DFT results

Task: estimate the ωB97M-V//ωB97X-D3(BJ) result for the gas-phase dissociation Fe(C2H4)(CO)4⁻ (in loosely held pieces) → Fe(CO)4⁻ + C2H4 (remark: not checked against measurements; the double hybrid and the other functionals disagree).
Answer: reaction energy for dissociation at 0 K 0.11 eV

Q: What does ωB97M-V//ωB97X-D3(BJ) give for anion dissociation (HONO⁻ → NO₂⁻ + H, gas phase) (parent molecule: nitrous acid) (remark: not checked against measurements)?
A: The reaction energy for dissociation at 0 K is 1.41 eV.

Q: What does ωB97M-V//ωB97X-D3(BJ) give for gas-phase fragmentation of the GeClBr⁻ anion to Br⁻ and neutral GeCl (remark: not checked against measurements)?
A: The reaction energy for dissociation at 0 K is 1.67 eV.

Task: estimate the ωB97M-V//ωB97X-D3(BJ) result for the fragmentation pathway [LaBr₂(NH₂)]⁺ → LaBr(NH₂) + [Br]⁺ (gas phase) (remark: not checked against measurements).
Answer: reaction energy for dissociation at 0 K 7.80 eV

Q: What does ωB97M-V//ωB97X-D3(BJ) give for the gas-phase dissociation Ru(PhEt)(C4H6)⁺ → Ru(PhEt) + 1,3-C4H6⁺ (PhEt: ethylbenzene, ligand: butadiene) (remark: not checked against measurements)?
A: The reaction energy for dissociation at 0 K is 6.06 eV.

Task: estimate the ωB97M-V//ωB97X-D3(BJ) result for the gas-phase dissociation TiEtCl2⁺ → TiEtCl⁺ + Cl (remark: not checked against measurements).
Answer: reaction energy for dissociation at 0 K 3.85 eV

Task: estimate the ωB97M-V//ωB97X-D3(BJ) result for La(OH)⁻(g) → La⁻(g) + OH(g) (remark: not checked against measurements; an atom's spin-orbit lowering may be too small).
Answer: reaction energy for dissociation at 0 K 5.51 eV

Q: What does ωB97M-V//ωB97X-D3(BJ) give for the fragmentation pathway [CHF₂I]⁺ → CHF₂ + [I]⁺ (gas phase) (remark: not checked against measurements)?
A: The reaction energy for dissociation at 0 K is 2.67 eV.

Task: estimate the ωB97M-V//ωB97X-D3(BJ) result for the gas-phase dissociation Cu(NEt2)⁻ → Cu + NEt2⁻ (remark: not checked against measurements).
Answer: reaction energy for dissociation at 0 K 2.06 eV

Q: What does ωB97M-V//ωB97X-D3(BJ) give for the gas-phase reaction Ta(NH₂)₃⁻ → Ta(NH₂)₂ + NH₂⁻ (remark: not checked against measurements; more diffuse functions might bind the anion more; the ion is at best metastable)?
A: The reaction energy for dissociation at 0 K is 3.48 eV.

Q: What does ωB97M-V//ωB97X-D3(BJ) give for the loss of F⁻ from the loosely bound GeF₄(OH₂)⁻ complex to give GeF₃(OH₂) in the gas phase (remark: not checked against measurements)?
A: The reaction energy for dissociation at 0 K is 3.47 eV.

Task: estimate the ωB97M-V//ωB97X-D3(BJ) result for the gas-phase dissociation WFCl3⁺ → WFCl2 + Cl⁺ (remark: not checked against measurements).
Answer: reaction energy for dissociation at 0 K 8.46 eV

Q: What does ωB97M-V//ωB97X-D3(BJ) give for the fragmentation pathway [HfClBr₃]⁺ → HfBr₃ + [Cl]⁺ (gas phase) (remark: not checked against measurements)?
A: The reaction energy for dissociation at 0 K is 7.69 eV.

Q: What does ωB97M-V//ωB97X-D3(BJ) give for the gas-phase dissociation AsMe2(NCO)⁺ → AsMe2⁺ + NCO (remark: not checked against measurements)?
A: The reaction energy for dissociation at 0 K is 2.64 eV.

Task: estimate the ωB97M-V//ωB97X-D3(BJ) result for the gas-phase dissociation Ru(CO)(CNMe)⁺ → Ru(CO)⁺ + CNMe (CNMe: methyl isocyanide) (remark: not checked against measurements; unsure, as CCSD(T) disagrees).
Answer: reaction energy for dissociation at 0 K 2.82 eV

Task: estimate the ωB97M-V//ωB97X-D3(BJ) result for the gas-phase dissociation Nb(O)Me2⁺ → NbMe2 + O⁺ (remark: not checked against measurements).
Answer: reaction energy for dissociation at 0 K 14.08 eV